First-principles data

compound	space group	system	method	result
(0 1 1) ScTeS surface	P1̄	-	DFT (r2SCAN)	ionization potential (IP) 5.60 eV
TaFe₂O₅	P1̄	-	r²SCAN+U	average volume per atom 11.3 Å3/atom
Sn₂AlFe₃	P6/mmm	-	DFT (r2SCAN)	crystallographic density D_x 6.99 g/cc; energy above the convex hull of competing phases 141 meV atom⁻¹; E_coh per atom 4.00 eV atom⁻¹; electronic DOS g(E_F) 0.32 per eV per atom
Ti4O5N2	P-1	-	DFT (r2SCAN)	crystallographic density D_x 4.30 g/cc; energy above the convex hull of competing phases 63 meV atom⁻¹; E_coh per atom 6.61 eV atom⁻¹
(101̄1) Mg₃YAs₃ surface	R3̄	-	DFT (r2SCAN)	surface energy per unit area 0.78 J m⁻²
InSe₂	C2/m	-	DD-RSH-CAM with spin-orbit coupling	calculated bandgap 1.02 eV
WIr₂O₆	P4₂/mnm	-	DFT (r2SCAN)	heat of formation -1.38 eV atom⁻¹
TaLa₃O₇	Pnma	temperature: 300	hybrid DFT (HSE06)	lattice part of the thermal conductivity parallel to c at 300 K (Boltzmann transport theory, HSE06 hybrid DFT) 2.04 W/mK
(1 1 6) Cr₂CdTe₃ surface	I4̄m2	-	r²SCAN+rVV10	surface energy per unit area 0.38 J m⁻²
Be₃ZnTe₄	P4̄3m	-	G₀W₀@r²SCAN (with r²SCAN's spin-orbit coupling added)	calculated G0W0+SOC direct band gap 2.88 eV; calculated difference between the direct and fundamental band gaps (G0W0+SOC) 0.00 eV
Sn₄AlInNa₂	Cc	temperature: 300	Boltzmann equation in r²SCAN+rVV10	κ_l,avg (300 K, phonon BTE, r2SCAN) 0.66 W/mK; minimum over directions of the lattice thermal conductivity κ_l at 300 K from r2SCAN Boltzmann transport 0.56 W/mK; ratio of maximum to minimum directional lattice thermal conductivity at 300 K from the Boltzmann transport equation with the r2SCAN functional 1.34; mean phonon Γ/ω at 300 K (r2SCAN BTE) 3.50 %; off-diagonal fraction κ_OD/κ_L at 300 K (BTE, r2SCAN) 21.83 %
Sr4Ga2Al3Ge18	P23	-	DFT (r2SCAN)	heat of formation -0.25 eV atom⁻¹